Simulation summary

(100)-oriented orthorhombic TiNiSi surface, 12.2 Å thick layer by DFT (PBEsol) => mean distance to the nearest neighbour 2.360 Å, distance between the film's outermost nuclei 11.84 Å, shortest distance between two atoms 2.215 Å
Fe3Co2Ni (Cmmm), (100) surface, 3.9 Å film by DFT (PBE) => mean distance to the nearest neighbour 2.400 Å, distance between the film's outermost nuclei 2.043 Å, shortest distance between two atoms 2.388 Å